According to r²SCAN-D4/SMD//B3LYP-D4, H3O⁺-promoted acid hydrolysis of the Si-Cl bond of the halogen-etched Si model cluster Si(SiH3)3-Cl in water (no extra explicit waters, [etchant] = 1 mol/L, direct path with no adduct formed) (remark: this method missed its lab check; with so few waters the barrier may be far off) has an activation free energy at 25 °C (largest rise from the reactants or any earlier minimum) of 184.7 kJ mol⁻¹ and a log10 of the Eyring rate constant per bond (s⁻¹) at 25 °C and 1 M etchant of -19.6. According to ωB97M-V/SMD//B3LYP-D4, Ge–O bond cleavage in Ge(SiH3)3-OH (a cluster model of SiGe) by F⁻ in aqueous solution (3 additional explicit waters, etchant concentration 1 mol/L, associative mechanism, alternative to the lowest-energy path located) (remark: this method missed its lab check; rough, as a constrained structure stands in for a saddle) has an activation free energy at 25 °C (largest rise from the reactants or any earlier minimum) of 81.8 kJ mol⁻¹. According to PBE0-D3(BJ)/SMD//B3LYP-D4, F⁻-assisted Ge–Si bond oxidation by H2O2 in water for the Ge(SiH3)3-SiH3 cluster model of SiGe (3 further explicit waters, etchant at 1 mol/L, its parts already together, a third alternative to the lowest path found, multistep oxidation) (remark: this method missed its lab check; ωB97M-V's barriers for Ge and SiGe are far above those from measured etch rates) has an activation free energy at 25 °C (largest rise from the reactants or any earlier minimum) of 83.9 kJ mol⁻¹. At the LC-ωPBE-D3(BJ)/SMD//B3LYP-D4 level, Si–N bond cleavage in Si(NHSiH3)2(NH2)-NH2 (a silicon nitride cluster model) by OH⁻ with N(CH3)4⁺ in aqueous solution (1 M pre-complexed etchant, +3 explicit H2O, associative route) (remark: this method missed its lab check; ωB97M-V's Si-N barriers are far below those from measured etch rates) shows an activation free energy at 25 °C (largest rise from the reactants or any earlier minimum) of 51.6 kJ mol⁻¹ and a log10 of the Eyring rate constant per bond (s⁻¹) at 25 °C and 1 M preassociated etchant of 3.7. At the r²SCAN-D4/SMD//B3LYP-D4 level, HF2⁻-mediated Y–O bond scission in the Y2O3 model cluster YCl2(H2O)-OY(OH)2(H2O) in water (3 additional explicit water molecules, 1 M etchant, alternative to the lowest pathway found, incoming group binds to the metal first) (remark: this method missed its lab check; the metal has fewer neighbors than in many solids, so may react far more easily than its film; the metal may hold too few waters; ωB97M-V's barriers on metals are below measured ones; forms with a further bridge, which can be much lower, were left out) shows an activation free energy at 25 °C (largest rise from the reactants or any earlier minimum) of 51.3 kJ mol⁻¹. At the LC-ωPBE-D3(BJ)/SMD//B3LYP-D4 level, the aqueous cleavage of the In-N bond of [In(OH)3-NH2]⁻ (a cluster model of InN in an alkali) by HF2⁻ (3 further explicit waters, etchant at 1 mol/L, a path on which the metal first binds the new group) (remark: this method missed its lab check; continuum solvation is poor at so high a charge; another path, with a much lower barrier, may be taken instead; the metal has fewer neighbors than in many solids, so may react far more easily than its film; the metal may hold too few waters; ωB97M-V's barriers on metals are below measured ones) shows an activation free energy at 25 °C (largest rise from the reactants or any earlier minimum) of 35.1 kJ mol⁻¹ and a log10 of the Eyring rate constant per bond (s⁻¹) at 25 °C and 1 M etchant of 6.7. At the DLPNO-CCSD(T)/CBS//B3LYP-D4 plus ωB97M-V/SMD solvation level, OH⁻-mediated Si–O bond scission in the SiO2 model cluster SiF3-OSi(OH)3 in water (1 further explicit water, 1 mol/L etchant, associative path other than the lowest one found) (remark: this method missed its lab check; with so few waters the barrier may be far off) shows an activation free energy at 25 °C (largest rise from the reactants or any earlier minimum) of 89.4 kJ mol⁻¹. At the PBE0-D3(BJ)/SMD//B3LYP-D4 level, the aqueous oxidation of the Si-Si bond of Si(OH)3-SiH2PH2 (a cluster model of phosphorus-doped silicon) by peracetic acid (3 further explicit waters, etchant at 1 mol/L, multistep oxidation) (remark: this method missed its lab check) shows an activation free energy at 25 °C (largest rise from the reactants or any earlier minimum) of 75.0 kJ mol⁻¹ and a log10 of the Eyring rate constant per bond (s⁻¹) at 25 °C and 1 M etchant of -0.3.